crystal	symmetry	case	theory	remark	result	measured
RbIO3	Pmn21	on the lattice of CsIO3	DFT-HSE06	-	strong optical absorption onset E_onset at 10 μm⁻¹ 4.386 eV; reflectivity at 589 nm 10.47 %; RI at 589 nm 1.957; optical extinction coefficient at a wavelength of 589 nm 0.000; RI at 193 nm 1.917; optical extinction coefficient at a wavelength of 193 nm 0.800	-
Ga3InAs4	Pmm2, #25	(010) in-plane biaxial strain of +1%	DFT-r2SCAN	-	frequency of the lowest Γ-point optical mode (negative values denote imaginary frequencies) 59.26 1/cm	-
GaCu2ScO4	P-3m1, #164	-	rev-vdW-DF2	-	electron effective mass 0.47 m0	-
Sn2NbSr2BaO9	P3m1, #156	-	DFT-r2SCAN	-	density ρ 6.291 g cm⁻³; average nearest-neighbor distance 2.184 Å; a 5.807 Å; lattice constant c 7.113 Å; average nearest-neighbor distance at the 6-coordinate Nb site 2.023 Å	-
WRuN	P2/m	-	DFT-HSE06	-	density of states within about 0.2 eV of the Fermi energy 0.372 states/eV per atom	-
Pd2Ge	P4/nmm	-	DFT-r2SCAN	-	mean atomic volume 15.5 A^3/atom	-
Zn3MgNa2Rb2P4	Fmm2, #42	-	DFT-r2SCAN	-	density ρ 3.317 g cm⁻³; average nearest-neighbor distance 2.712 Å; a 8.281 Å; length of lattice vector b 8.359 Å; lattice constant c 16.24 Å; Rb–neighbour distance averaged over the 13 closest atoms 3.704 Å	-
Rh5Mg	P-62m, #189	(0001) in-plane biaxial strain of +2%	MACE-MPA-0 (machine-learned potential)	without LO-TO splitting	highest Γ-point phonon frequency 270 1/cm	-
Sc2Hg2Cu2TeS5	P1, #1	-	DFT-r2SCAN	without LO-TO splitting	highest Γ-point phonon frequency 355 1/cm	-
fluorite-type strontium chloride	Fm-3m, #225	(111) in-plane biaxial strain of -2.4%	evGW0@r2SCAN	-	theoretical bandgap energy 8.06 eV	unstrained SrCl2 (Fm-3m): band gap 7.5 eV
cubic KTO	-	uniaxial strain ε = +1.2% along [001]	DFT-r2SCAN	-	E_strained − E_unstrained 2.388 meV/atom; σ_uniaxial (tensile > 0) 4.930 GPa	-
Li2KCsTe2	P-3m1, #164	-	DFT-PBEsol	-	mean atomic volume 32.1 A^3/atom	-